1. CsNa2F3 (Immm): WC (remark: doubtful: it includes the strain energy of another functional's geometry) enthalpy of formation -2.65 eV/atom
2. chalcopyrite ZnSiAs2: HSE enthalpy of formation -0.29 eV/atom [observed: formation enthalpy = -92.9 kJ/mol]